r2SCAN+U run on LaNi₂O₆ [P3̄1m] finished: average volume per atom = 11.8 Å³ per atom
DFT (PBE) run on Ag₂MgI₄ [Fd3̄m] finished: average volume per atom = 34.8 Å³ per atom